| Formula | Space group | System | Functional | Result |
|---|---|---|---|---|
| LiPdH | P4/mmm | - | vdW-DF-cx | ρ<sub>calc</sub> 6.40 g/cm3; formation energy ΔE<sub>cp</sub> relative to the most competing phases 3 meV per atom; DOS(E<sub>F</sub>) 0.18 per eV per atom |
| lithium aluminum germanide Li<sub>2</sub>AlGe | Fm-3m | - | r²SCAN | magnetic moment 0.00 Bohr magnetons per atom |
| VSiB | Cmcm | - | r²SCAN | room-temperature resistivity 12.7 μΩ cm |
| Zn3NbN4 | P-43m | - | PBEsol, Reuss's bound at 300 K | Reuss-averaged bulk modulus at room temperature (PBEsol) 149.1 GPa |
| cesium lutetium fluoride Cs<sub>2</sub>LuF<sub>5</sub> | Imm2 | - | r²SCAN | mean atomic volume 19.8 Å3/atom |
| lead tin oxide PbSn<sub>2</sub>O<sub>6</sub> | Cm | - | r²SCAN | formation energy per atom -1.50 eV per atom |
| Be<sub>2</sub>BN | P-3m1 | - | r²SCAN | formation energy per atom -0.47 eV per atom |
| Pd-In-Sn compound PdInSn | Pnma | - | r²SCAN | mean atomic volume 22.1 Å3/atom |
| CdSn3P8 | R-3 | - | GGA-PBEsol | mean atomic volume 20.7 Å3/atom |
| BaGeO3 | P-1 | - | r2SCAN+rVV10 | calculated minimum direct band gap 4.03 eV |
| yttrium carbide Y<sub>5</sub>C<sub>3</sub> | R-3m | - | r2SCAN+rVV10 | maximum local magnetic moment 0.07 Bohr magnetons; saturation magnetization 0.09 T; magnitude of the spin polarization at the Fermi level 50 % |
| barium cadmium titanium oxide BaCdTi<sub>2</sub>O<sub>6</sub> | Pmc2<sub>1</sub> | - | r²SCAN | magnetic moment 0.00 Bohr magnetons per atom |
| Na2SrS2 | P-3m1 | - | r2SCAN+rVV10 | formation energy per atom -1.74 eV per atom |
| K3Ga4Al5 | I-4m2 | - | r²SCAN | formation energy per atom -0.14 eV per atom |
| CeRuGeSi | Cmcm | - | r²SCAN | mean atomic volume 19.1 Å3/atom |
| Rb<sub>2</sub>(N<sub>3</sub>)Br | P4/mbm | - | r2SCAN+rVV10 | formation energy per atom -0.83 eV per atom |
| Cs<sub>2</sub>BeGeSe<sub>4</sub> | Fddd | - | r2SCAN+rVV10 with independent particles and HSE06's gap, at 589 nm | birefringence at 589 nm (if below the direct band gap) 0.169; n at 589 nm (for ħω < direct E<sub>g</sub>) 2.18 |
| Ac<sub>2</sub>Ge<sub>2</sub>O<sub>7</sub> | Cmc2<sub>1</sub> | temperature: 300 | r²SCAN | lattice thermal conductivity along the most conductive direction at room temperature (BTE, r2SCAN) 2.25 W/m-K; lattice contribution to the thermal conductivity at room temperature (directional average, single isotope per element, r2SCAN + BTE) 1.70 W/m-K; r2SCAN BTE 4ph share of heat-carrying phonon scattering at room temperature 10 %; phonon mean free path at 50% cumulative lattice thermal conductivity at room temperature (BTE, r2SCAN) 5.9 nm |
| K2Sn2BiAs | Pmn21 | - | HSE | calculated bandgap 0.50 eV |
| rubidium lithium oxide RbLiO | Pnma | - | r2SCAN, with polar phonons by Feynman's polaron | effective mass of the large electron polaron 0.840 m_0 |
| cesium barium fluoride Cs<sub>2</sub>BaF<sub>4</sub> | Cmmm | - | HSE | calculated minimum direct band gap 7.17 eV |
| IrSn | P-62m | - | r²SCAN | ρ<sub>calc</sub> 12.98 g/cm3; formation energy ΔE<sub>cp</sub> relative to the most competing phases 16 meV per atom; E<sub>coh</sub> per atom 5.43 eV per atom; DOS(E<sub>F</sub>) 0.19 per eV per atom |
| lithium thulium copper oxide Li<sub>4</sub>TmCuO<sub>4</sub> | C2/m | - | r²SCAN | ρ<sub>calc</sub> 5.49 g/cm3; formation energy ΔE<sub>cp</sub> relative to the most competing phases 98 meV per atom |
| AcF<sub>3</sub> (actinium fluoride) | Pmmn | - | GGA-PBEsol | mean atomic volume 13.4 Å3/atom |